1. CuCd$_2$GaTe$_4$ in I$\bar{4}$2m, no. 121: HSE06 hybrid DFT calculated smallest valence-to-conduction band separation at the same k-point 1.29 eV
2. NaLa2TaO6 in P21/c: HSE06 hybrid DFT calculated smallest valence-to-conduction band separation at the same k-point 5.85 eV, calculated band gap with SOC 5.69 eV
3. Nd$_4$Zr$_3$TiO$_{14}$ in R$\bar{3}$m, no. 166: HSE06 hybrid DFT (remark: 4f levels left out) calculated smallest valence-to-conduction band separation at the same k-point 4.90 eV, calculated band gap with SOC 4.90 eV
4. NaInS$_2$ in R$\bar{3}$m, no. 166: HSE06 hybrid DFT calculated smallest valence-to-conduction band separation at the same k-point 3.03 eV
5. LiBa2ReN4 in P21/m: HSE06 hybrid DFT calculated smallest valence-to-conduction band separation at the same k-point 2.83 eV, calculated band gap with SOC 2.83 eV
6. RbNa$_2$NbO$_4$ in P2$_1$/m, no. 11: HSE06 hybrid DFT calculated smallest valence-to-conduction band separation at the same k-point 5.45 eV
7. K$_2$Pt$_3$SnSe$_6$ in R$\bar{3}$m, no. 166: HSE06 hybrid DFT calculated smallest valence-to-conduction band separation at the same k-point 1.57 eV, calculated band gap with SOC 1.55 eV
8. CdBe2Te3 in Cc: HSE06 hybrid DFT calculated smallest valence-to-conduction band separation at the same k-point 2.97 eV, calculated band gap with SOC 2.40 eV
9. Zn$_3$W$_2$O$_9$ in P2$_1$/m, no. 11: HSE06 hybrid DFT calculated smallest valence-to-conduction band separation at the same k-point 5.37 eV, mass density 5.53 g cm⁻³, ΔE vs. competing phases 21 meV/atom
10. AgZn$_2$InTe$_4$ in I$\bar{4}$2m, no. 121: HSE06 hybrid DFT calculated smallest valence-to-conduction band separation at the same k-point 1.53 eV, calculated band gap with SOC 1.25 eV
11. Rb$_2$SiAs$_2$ in Ibam, no. 72: HSE06 hybrid DFT calculated smallest valence-to-conduction band separation at the same k-point 2.02 eV, calculated band gap with SOC 1.70 eV, mass density 3.54 g cm⁻³, ΔE vs. competing phases -104 meV/atom
12. melilite-type Ba$_2$CoGe$_2$O$_7$: HSE06 hybrid DFT calculated smallest valence-to-conduction band separation at the same k-point 3.78 eV, mass density 4.99 g cm⁻³, ΔE vs. competing phases -18 meV/atom